First-principles data

## diamond cubic elemental silicon in Fd$\bar{3}$m, No. 227, oxygen–vacancy complex (O$_{i}$–Va$_{Si}$), net spin 0 μB at charge 0 and 1 μB at charge -1
HISS results
remark: a lower electronic state was found; such values missed their lab check
vertical photoluminescence energy for electron capture at charge 0: 0.20 eV
E$_{abs}$ for electron photoemission to the conduction band from q = -1 (vertical): 0.56 eV
vertical optical emission energy, defect to valence band, charge -1 before capture: 0.87 eV
vertical excitation energy from the VBM to the defect level, initial charge state 0: 1.22 eV

## RuAl(110) with 1.0 Br per nm² on its terrace, etch step *AlBr + *Br → AlBr2(g) (the Al is an adatom, and takes Br from the terrace), 1.00 nm² cell
rev-vdW-DF2//r2SCAN+rVV10 results
remark: not checked against measurements; a higher saddle may lie on the way; its electronic state is in doubt; r2SCAN+rVV10's magnetism here may be an artefact
kinetic barrier: 0.48 eV
barrier for the reverse step, starting from the adsorbed products: 0.04 eV